Simulation summary

| crystal | space group | case | theory | remark | result | experiment |
|---|---|---|---|---|---|---|
| Al | Fm-3m | (001) surface, 8.0 Å film | GGA-PBEsol | - | average distance from each atom to its closest neighbor 2.838 Å; extent of the slab's atomic coordinates along the surface normal 6.203 Å; shortest nearest-neighbor distance 2.838 Å | - |
| rutile ruthenium oxide | - | point defect As_{O}, 1 in every 16 substituted | r²SCAN | - | D(E) averaged from about 0.4 eV below to about 0.4 eV above EF 0.610 states/eV per atom | - |
| CdBeSSe (11-20) | R3m | 7.7 Å thick | GGA-PBEsol | - | average distance from each atom to its closest neighbor 2.189 Å; extent of the slab's atomic coordinates along the surface normal 6.492 Å; shortest nearest-neighbor distance 2.008 Å | - |
| wurtzite boron phosphide | P6_3mc | - | GGA-PBEsol | doubtful | ε(0) 9.4 | BP (zincblende, F-43m): static permittivity = 11 (300 K) |
| ZrHf2CN2 (110) | I4mm | 6.8 Å thick | GGA-PBEsol | - | surface energy γ 1.75 J m-2 | - |
| Cu4SrAs2 | R-3m | point defect Y_{Sr}, 1 in every 4 substituted | r²SCAN | - | D(E) averaged from about 0.4 eV below to about 0.4 eV above EF 0.200 states/eV per atom | - |
| ordered W0.75Mo0.25S2 | Imm2 | point defect Sb_{Mo}, 1 in every 4 substituted | r²SCAN+rVV10 | doubtful: it includes the strain energy of another functional's geometry | energy of substitution 5.70 eV | - |
| ZrHfSr2O6 | C2/m | - | GGA-PBE | - | average distance between Hf and its 6 nearest neighbours 2.100 Å; average distance between Zr and its 6 nearest neighbours 2.103 Å | - |
| rhombohedral indium sesquioxide (0001) | - | 9.7 Å thick | SevenNet-l3i5+D3(BJ) (machine-learned potential) | - | surface energy γ 1.30 J m-2 | - |
| InAu2Sc | Fm-3m | - | r²SCAN | - | D(E) averaged from about 0.2 eV below to about 0.2 eV above EF 0.433 states/eV per atom; Fermi-surface average of vF 7.640 10⁵ m/s | - |
| NiFe (11-20) | P-6m2 | 7.6 Å thick | vdW-DF-C09 | - | net spin moment 1.70 μ_B/atom | - |
| ordered Ge0.5Si0.5O2 | C2 | point defect Sb_{Ge}, 1 in every 6 substituted | PBE+D3(BJ) | - | calculated widest band gap in the vicinity of the Fermi level 1.886 eV; calculated E_gap (HOMO-LUMO) 0.768 eV | - |
| wurtzite ZnO | P63mc | (10-10) surface, 11.4 Å film | HSE06@PBE | - | calculated E_gap 2.51 eV | bulk ZnO (P63mc): band gap = 3.2 eV (300 K) |
| NaCl-type lanthanum monotelluride (001) | - | 6.4 Å thick | revPBE+D3(BJ) | - | surface energy γ 0.68 J m-2 | - |
| Co2Cr (100) | I4/mmm | 9.8 Å thick | MEAM (force field) | - | surface energy γ 1.98 J m-2 | - |
| Sn2ZrSSe5 | P3m1 | point defect In_{Sn} (site 2 of 2), 1 in every 8 substituted | PBE+D3(BJ) | - | unit-cell parameter a 3.773 Å; lattice parameter c 18.15 Å; average bond length at the dopant site (6 nearest neighbors) 2.744 Å; ΔV_atom/V_atom -0.232 % | - |